Crystal  Theory  Remark  Thermochemical reaction threshold ΔE(0 K) [eV]
the gas-phase dissociative ionization e⁻ + RuHF2 → RuHF⁺ + F + 2 e⁻  r2SCAN-D4//ωB97X-D3(BJ)  not checked against measurements  13.88
gas-phase dissociative ionization e⁻ + Nb(NMe2)2 → Nb(NMe2)⁺ + NMe2 + 2 e⁻  PBE0-D3(BJ)//ωB97X-D3(BJ)  not checked against measurements  9.50